First-principles data

compound  system  functional  remark  result
gaseous CoCp(NCMe)  name: (acetonitrile)(cyclopentadienyl)cobalt  ωB97M-V//ωB97X-D3(BJ)  not checked against measurements; a ground state's spin is unsure; the ion may have a lower form  adiabatic electron affinity (EA_a) 0.82 eV
gaseous ZrPh(OMe)3  name: trimethoxo(phenyl)zirconium  B2GP-PLYP-D3(BJ)//ωB97X-D3(BJ)  not checked against measurements; the ion is at best metastable  adiabatic electron affinity (EA_a) -0.24 eV; first VDE of the corresponding monoanion 0.71 eV
gaseous AgBr  name: silver monobromide  PBE0-D3(BJ)//ωB97X-D3(BJ)  -  adiabatic electron affinity (EA_a) 1.57 eV
gaseous WCl4(OSiMe3)  name: tetrachloro(trimethylsiloxo)tungsten  ωB97M-V//ωB97X-D3(BJ)  not checked against measurements  adiabatic electron affinity (EA_a) 2.87 eV
gaseous W(CO)4  name: tetracarbonyltungsten  r2SCAN-D4//ωB97X-D3(BJ)  -  adiabatic electron affinity (EA_a) 2.16 eV
gaseous CrO(OH)(OtBu)  name: (tert-butoxo)(hydroxo)oxochromium  ωB97M-V//ωB97X-D3(BJ)  not checked against measurements  adiabatic electron affinity (EA_a) 1.79 eV
gaseous S(NMe2)2  name: bis(dimethylamido)sulfur  ωB97M-V//ωB97X-D3(BJ)  not checked against measurements; the ion is at best metastable  electron affinity (adiabatic, anion in loosely held pieces) -0.45 eV; vertical electron detachment energy of the weakly bound anionic fragment complex 2.07 eV
gaseous CuCl2  name: copper dichloride  ωB97M-V//ωB97X-D3(BJ)  the double hybrid and the other functionals disagree  adiabatic electron affinity (EA_a) 4.20 eV
gaseous MnCp(NH3)  name: ammine(cyclopentadienyl)manganese  ωB97M-V//ωB97X-D3(BJ)  not checked against measurements  electron affinity (adiabatic, anion in loosely held pieces) 0.37 eV
gaseous Cr(O)Et2  name: diethyloxochromium  ωB97M-V//ωB97X-D3(BJ)  not checked against measurements  adiabatic electron affinity (EA_a) 1.69 eV
gaseous Ti(NHMe)(NMe2)2  name: bis(dimethylamido)(methylamido)titanium  ωB97M-V//ωB97X-D3(BJ)  not checked against measurements; the ion is at best metastable; a ground state's spin is unsure  adiabatic electron affinity (EA_a) -0.04 eV